crystal; symmetry; system; theory; ΔE_sub [eV]
AuInSn; Cm; In-site Cd (site 2 of 4), 1 in 12; HSE06; 0.01